DFT results

r2SCAN + transition-state theory with a kT/h prefactor predicts that normal Si-Si bond near the interface between Si(001) and Si4O5N2 (0.1 Å into the amorphous Si4O5N2 from interface 2, total charge 0, reaction: Si-Si + HF → Si-F + H-Si) (remark: one path at one site in one model; not checked against measurements) has a base-10 logarithm of the reverse rate constant (s⁻¹) including zero-point energy at 125 °C of 1.1 and a base-10 logarithm of the reverse rate constant (s⁻¹) including zero-point energy at 400 °C of 6.1.
rev-vdW-DF2 predicts that Al(CH3CH(CH2)CH3)2Cl* dissociation to Al(CH3CH(CH2)CH3)Cl* + CH3CH(CH2)CH3* on the Al/Ni termination of NiAl(110) (remark: this method missed its lab check) has an ETS − EIS, with the adsorbed reactant as initial state of 0.28 eV and an Ea,app (from the gas-phase reactant) of -1.26 eV.
HSE06 on r2SCAN geometries predicts that an In atom (bonded to 5 O and 1 H; to 5 O without the defect; 2.32 Å from the defect) at interstitial H (charge -1; as H on metal; nearest metals Ga at 1.5 Å, In at 2.3 Å, Zn at 2.5 Å, Zn at 2.5 Å and Zn at 3.1 Å) in amorphous 1:1:4 indium-gallium-zinc oxide (remark: such values missed their lab check, which had only other elements; a learned potential made the glass; usually not the lowest form at this charge; includes a lasting rearrangement of the glass) has a ¹¹⁵In C_Q of -147 MHz.
ωB97M-V//r2SCAN+rVV10 gives SF4 on the (101) face of low-cristobalite SiO2 bearing 4.9 single silanol groups per nm² (molecular adsorption, coverage 0.61 nm⁻²) (remark: the same calculation in r2SCAN+rVV10 missed its lab check) an adsorption energy (negative if bound) of -0.50 eV.
RPBE on rescaled r2SCAN geometries gives cleavage through a sheet of Al on Rh sites in the (111) plane of Rh (Fm-3m) (4.0 Al per nm² or 1 per 4 primitive cells of the plane, neutral cell, cut between atomic planes 2.19 Å apart) (remark: the same calculation in r2SCAN missed its lab check) a segregation energy per Al atom from the bulk to the relaxed fracture surface (negative for an embrittler) of -0.02 eV and a relative change in relaxed W_sep vs. the pure crystal of -0.3 %.
r2SCAN on r2SCAN+rVV10 geometries predicts that an F atom (in F3S; bonded to S; F-S 1.69 Å) of reacted SF4 (split into F3S (on Ru) and F (on Ru)) on pristine ruthenium (0001) substrate (adsorbed at a surface density of 0.99 × 10¹⁴ per cm²) (remark: other products may be lower) has a ground-state q_Bader(F) of -0.62 e, a final-state partial charge on F from Bader analysis, including the charge of the core hole of 0.01 e and an increase in the adsorbate's Bader electron population with the core hole (an overestimate of the charge transfer) of 0.71.
r2SCAN-D4//ωB97X-D3(BJ) predicts that the gas-phase dissociative ionization e⁻ + MoOCl(OiPr) → MoO(OiPr)⁺ + Cl + 2 e⁻ (remark: not checked against measurements) has a reaction threshold energy from thermochemistry at 0 K of 11.93 eV.
DFT (r2SCAN) predicts that w-Al0.67Sc0.33N:Ga with Ga at 16.7% of cation sites ((0001) film, equibiaxial strain +3%, one SQS realization (Al24Sc16Ga8N48), lowest unconstrained path found for polarization switching in 48 f.u.) (remark: not checked against measurements) has an energy barrier for polarization reversal of 51.0 meV per formula unit.
LAK predicts that La3GaBr3 (Pm-3m, No. 221) (relaxed using the r2SCAN functional) (remark: without dispersion, so weakly bound layers or chains may lie too far apart) has a ⟨vF⟩ of 5.77 ×10⁵ m/s.
PBEsol ΔSCF on r2SCAN geometries predicts that a pair made of the H interstitial and a C-for-O substitution in monoclinic ZrO2 (charge -1, on the O site with 4 Zr at 2.15 to 2.27 Å, atom: O with 4 Zr at 2.11 to 2.34 Å, 2.7 Å from the defect) (remark: such values missed their lab check) has an oxygen 1s core-electron binding energy minus its value at the same site in the defect-free lattice of -0.31 eV and an O 1s binding energy minus its site-averaged value in the defect-free lattice of -0.08 eV.
harmonic transition-state theory on optB88-vdW//rev-vdW-DF2 gives CH2CHCHCHCHCHCC* + O* → CHCHCHCHCHCHCC* + OH* on Cu(111) (remark: the same calculation in rev-vdW-DF2 missed its lab check on barriers) a base-10 logarithm of the per-site forward rate constant in s⁻¹ at 200 °C and unit coverages of 2.7, a base-10 logarithm of the per-site forward rate constant in s⁻¹ at 300 °C and unit coverages of 4.4, a base-10 logarithm of the per-site forward rate constant in s⁻¹ at 400 °C and unit coverages of 5.7 and a base-10 logarithm of the per-site reverse rate constant in s⁻¹ at 300 °C and unit coverages of 6.4.
r2SCAN+rVV10//rev-vdW-DF2 gives the H-transfer step from adsorbed BH2 to the W(110) surface, BH2* → BH* + H* (remark: the same calculation in rev-vdW-DF2 missed its lab check) an ETS − EIS, with the adsorbed reactant as initial state of 0.37 eV.
B2GP-PLYP-D3(BJ)//ωB97X-D3(BJ) gives the gas-phase dissociative electron attachment e⁻ + CuCp(NCMe) → CuCp⁻ + MeCN (NCMe: acetonitrile) (remark: not checked against measurements; a structure keeps a stray imaginary mode) a reaction threshold energy from thermochemistry at 0 K of 0.84 eV.
rev-vdW-DF2 predicts that β-Mo8O23 (remark: not checked against measurements) has a formation energy of -2.06 eV/atom. Experiment gives Mo8O23 (P2/c) a formation enthalpy of -5823.8 kJ/mol, or -1.9471 eV/atom (298 K).
r2SCAN+rVV10//rev-vdW-DF2 gives the reaction AlH3(N(CH3)3)(g) + IrF6(g) → Ir(s) + AlF3(g) + N(CH3)3(g) + 3 HF(g) (remark: this method missed its lab check, putting depositions too far uphill) an E_elec(products) − E_elec(reactants) of -9.66 eV, a reaction free energy at 200 °C with each gas at 1 bar of -11.61 eV, a reaction free energy at 300 °C with each gas at 1 bar of -12.03 eV and a reaction free energy at 400 °C with each gas at 1 bar of -12.46 eV.
DFT (r2SCAN) gives layered hexagonal (held flat) GaN with Sc on 37.5% of the cation sites (stress-free, one quasi-random Ga30Sc18N48 cell) (remark: the same calculation in HSE06 missed its lab check) a calculated band gap Eg (counting any defect levels) of 2.07 eV.